crystal & symmetry & case & method & total spin magnetic moment of the cell [μB] & largest atomic spin magnetic moment [μB] \\
\hline
La$_{2}$S$_{2}$Po & P$\bar{3}$m1 & Bi-on-Po substitution ($\mathrm{Bi_{Po}}$), 16.7% Bi & DFT-r2SCAN & 1 & 0.295 \\
Ca$_{3}$Co$_{2}$O$_{6}$ & R$\bar{3}$c & Pt-on-Co substitution ($\mathrm{Pt_{Co}}$) (site 1 of 2), 1 in 8 & DFT-r2SCAN & 11 & 2.831 \\
iron disilicide & Cmce & Cu-on-Si substitution ($\mathrm{Cu_{Si}}$) (site 1 of 2), 1 in 16 & DFT-r2SCAN & 3 & 1.498 \\
Rb$_{2}$BaO$_{2}$ & C2/m & Na-on-Ba substitution ($\mathrm{Na_{Ba}}$), 1 in 7 & SOGGA11 & 1 & 0.064 \\